With r2SCAN meta-GGA, we obtain for an excess fluorine atom in a-Ta₅₀N₃₂O₁₈ (averaged over supercells, no ZPE correction) (remark: not checked against measurements; a cell of the glass isn't fully settled; the settled glass's own saddles weren't calculated, which makes the barrier unsure; for H in metallic glasses such barriers are mostly above the measured ones; a learned potential made the glass) a permeation activation energy (per atom, referenced to gas-phase F₂) of -1.37 eV.
Calculations on an excess sulfur atom in a-WSi₂ (in one cell, at the highest saddle of the easiest endless path, with nearby atoms Si 2.11, Si 2.12, Si 2.34, W 2.72 Å away, without zero-point energy) with r2SCAN meta-GGA (remark: not checked against measurements; for H in metallic glasses such barriers are mostly above the measured ones; a learned potential made the glass) yield a per-atom permeation barrier with respect to gaseous triplet S₂ of 2.58 eV.
With r2SCAN meta-GGA, we obtain for an excess hydrogen atom in a-Ta₅₀C₂₅N₂₅ (in one cell, at the highest saddle of the easiest endless path, with nearby atoms Ta 1.76, Ta 1.80, Ta 1.81, N 1.97 Å away, without zero-point energy) (remark: not checked against measurements; the chain of hops may not join up in DFT; for H in metallic glasses such barriers are mostly above the measured ones; a learned potential made the glass) a permeation activation energy (per atom, referenced to gas-phase H₂) of 1.09 eV and a diffusion energy barrier of 1.43 eV.
Calculations on an excess fluorine atom in a-Ta₅₀Si₂₀N₃₀ (single cell, highest saddle of the easiest percolating path, neighbours Ta 2.02, Ta 2.27, N 2.36 Å, no ZPE) with RPBE on rescaled r2SCAN geometries (remark: not checked against measurements; for H in metallic glasses such barriers are mostly above the measured ones; a learned potential made the glass) yield a permeation activation energy (per atom, referenced to gas-phase F₂) of -0.19 eV.
Calculations on an excess carbon atom in a-Ru₃₇Ta₃₇N₂₆ (in one cell, at the highest saddle of the easiest endless path, with nearby atoms Ru 1.85, Ru 1.87, Ta 2.30, Ta 2.50, Ta 2.51 Å away, without zero-point energy) with r2SCAN meta-GGA (remark: not checked against measurements; a cell of the glass isn't fully settled; the settled glass's own saddles weren't calculated, which makes the barrier unsure; for H in metallic glasses such barriers are mostly above the measured ones; a learned potential made the glass) yield a Q_perm per atom, from diamond of 1.65 eV and a diffusion energy barrier of 2.17 eV.
Calculations on an excess nitrogen atom in a-Ru₈₀P₂₀ (single cell, highest saddle of the easiest percolating path, local environment Ru(1.87), Ru(1.89), Ru(1.95), Ru(2.00) Å, no ZPE) with r2SCAN meta-GGA (remark: not checked against measurements; for H in metallic glasses such barriers are mostly above the measured ones; a learned potential made the glass) yield a permeation activation energy (per atom, referenced to gas-phase N₂) of 1.81 eV and a diffusion energy barrier of 1.46 eV.
With r2SCAN meta-GGA, we obtain for an excess nitrogen atom in a-Ta₄N (averaged over supercells, no ZPE correction) (remark: not checked against measurements; exchange with the host's own atoms wasn't searched, and may be easier; for H in metallic glasses such barriers are mostly above the measured ones; a learned potential made the glass) a permeation activation energy (per atom, referenced to gas-phase N₂) of -0.67 eV and a diffusion energy barrier of 2.17 eV.
Calculations on an excess nitrogen atom in a-Ir₄₅Ta₅₅ (in one cell, at the highest saddle of the easiest endless path, with nearby atoms Ta 2.02, Ta 2.07, Ir 2.19, Ir 2.20, Ta 2.58 Å away, without zero-point energy) with RPBE on rescaled r2SCAN geometries (remark: not checked against measurements; for H in metallic glasses such barriers are mostly above the measured ones; a learned potential made the glass) yield a permeation activation energy (per atom, referenced to gas-phase N₂) of 0.56 eV and a diffusion energy barrier of 2.10 eV.
With PBEsol on rescaled r2SCAN geometries, we obtain for an excess argon atom in a-WSi₂ (in one cell, at the highest saddle of the easiest endless path, with nearby atoms W 2.53, Si 2.72, Si 2.76, W 2.78 Å away, without zero-point energy) (remark: not checked against measurements; for H in metallic glasses such barriers are mostly above the measured ones; a learned potential made the glass) a solution energy plus diffusion barrier per atom, from Ar gas of 8.18 eV.
Calculations on an excess nitrogen atom in a-W₂C (single supercell, highest transition state along the optimal percolating route, d(C) = 1.84 Å, d(W) = 2.05, 2.07, 2.11, 2.13, 2.59 Å, no ZPE) with PBEsol on rescaled r2SCAN geometries (remark: not checked against measurements; for H in metallic glasses such barriers are mostly above the measured ones; a learned potential made the glass) yield a permeation activation energy (per atom, referenced to gas-phase N₂) of 1.10 eV and a diffusion energy barrier of 2.52 eV.
Calculations on an extra O atom in amorphous Ni55W45 (in one cell, at the highest saddle of the easiest endless path, with nearby atoms Ni 1.85, W 2.04, W 2.05, W 2.07, Ni 2.14, W 2.49 Å away, without zero-point energy) with r2SCAN meta-GGA (remark: not checked against measurements; for H in metallic glasses such barriers are mostly above the measured ones; a learned potential made the glass) yield a per-atom permeation barrier with respect to gaseous triplet O₂ of -0.38 eV.